Calculated properties

crystal; system; theory; remark; Si 2p core-level shift relative to the mean binding energy inside defect-free Si [eV]; initial-state Si 2p CLS vs. the mean line of the defect-free Si interior [eV]; core-hole relaxation contribution to the Si 2p photoelectron binding-energy shift, with zero at the mean line inside the defect-free silicon [eV]
SiO2 on Si(001) (model 2); "Si atom (bonded to 3 O at 1.62 Å and 1 Si at 2.44 Å; 1.1 Å from the defect's centre; 2.3 Å into the amorphous SiO2 from the interface) at an O vacancy (charge 0; 1.4 Å into the amorphous SiO2 from the interface) in a stack"; PBEsol ΔSCF on HSE06 geometries; "atoms' shifts narrowly missed their lab check; one small model of the interface; the frozen core made Si's shifts 12% too large in test molecules; includes this model's interface dipole"; 2.71; 1.35; 1.36